Compound & System & Functional & Remark & Mg 2p3/2 binding energy (referenced to the vacuum level of the adsorbate-free surface, calibrated to one measured line) [eV] \\
\hline
bare MgO(100) & surface Mg atom (bonded to 5 O, and to F of the adsorbate; 0.1 Å above the adsorbate-free surface's top heavy atom; one of 2 alike) beside intact adsorbed ClF3, coverage 0.71 per nm² & HSE06 ΔSCF on r²SCAN+rVV10 geometries & its lab check passed, but had no case like this; its calibration, in a metal, may not carry over; at best metastable, as a reacted form is lower & 53.88 \\